HSE06-D3(BJ)//r²SCAN+rVV10 gives the reaction O-V(NEtMe)3* + H2O → O-V(NEtMe)2(OH)* + HNEtMe (co-reactant's ligand exchange; following O-H* + V(NEtMe)4 → O-V(NEtMe)3* + HNEtMe; the grafted V is bonded to one O of the surface) on α-cristobalite SiO2(101) with 4.9 single silanols per nm² (1.63 nm² cell) (remark: not checked against measurements) an adsorption energy prior to reaction, negative for binding of -0.65 eV, a reaction energy ΔE, separated reactants → separated products of -0.12 eV, an energy change from the separated reactants to the separated products, at the energetically preferred site found of -0.39 eV, a reaction energy from separated reactants to adsorbed products, before desorption of -0.67 eV and an E_des of the gaseous product of 0.54 eV. HSE06-D3(BJ)//r²SCAN+rVV10 with a ωB97M-V cluster correction predicts that the etch step (*Ge)SiH(OH)2 + H2O(g) → *GeH + SiH(OH)3(g) (H2O breaking the last Si-Ge back bond) on Ge(111), with one H on each top Ge atom (1.25 nm² cell) (remark: not checked against measurements) has a pre-reaction adsorption energy (negative = favorable) of -0.39 eV, an overall reaction energy (isolated reactants to isolated products) of -0.74 eV, a reaction energy from separated reactants to adsorbed products of -1.01 eV and a desorption energy of the gas-phase product of 0.27 eV. r²SCAN+rVV10 predicts that the reaction O-H* + SiH3(NiPr2) → O-SiH3* + HNiPr2 (first ligand exchange) on hydroxylated (-111) surface of monoclinic HfO2, bearing 2.3 terminal and 2.3 bridging OH groups per square nanometre (periodic surface cell, 1.31 nm²) (remark: not checked against measurements) has an adsorption energy prior to reaction, negative for binding of -1.02 eV, a reaction energy ΔE, separated reactants → separated products of -0.99 eV and an energy change from the separated reactants to the separated products, at the energetically preferred site found of -1.08 eV. HSE06-D3(BJ)//r²SCAN+rVV10 predicts that the reaction AlMe3 → AlMe2* + Me* (dissociative adsorption) on bare β-Si3N4(0001) (slab area 1.50 nm² per cell) (remark: not checked against measurements) has an adsorption energy prior to reaction (negative values indicate binding) of -3.19 eV. RPBE//r²SCAN+rVV10 predicts that the etch step (*Si)(*SiF)2SiF + Cl2(g) → (*Si)(*SiF)SiClF + *SiClF (Cl2 breaking the Si-Si chain bond) on F-covered Si(110) with one adatom bound to each topmost Si (supercell cross-section 1.25 nm²) (remark: not checked against measurements) has a pre-reaction adsorption energy (negative = favorable) of 0.22 eV and a product energy minus the sum of the isolated reactant energies of -0.09 eV.